Calculated properties

Formula, Symmetry, Method, Photon-energy span of the optically clear window above the lowest-lying plasmon mode [eV], Bandwidth of hyperbolic dispersion [eV], Chroma √(a*² + b*²), Lightness L*, Color coordinate a*, b* component in CIE L*a*b* color space
K₅Te, Pmmn, DFT-r2SCAN, 1.65, 0.00, 27, 40, 25, 11
W₂K₃O₇, I4/mmm, r2SCAN+rVV10, 1.99, 0.82, 14, 33, -2, -14
Y₃Ba₂Te₄F₂, P3̄m1, r2SCAN+rVV10, 0.00, 0.18, 16, 34, 8, -14
Bi₂CaSr₆F₁₀, I4/mmm, DFT-r2SCAN, 1.73, 1.97, 72, 69, 17, 70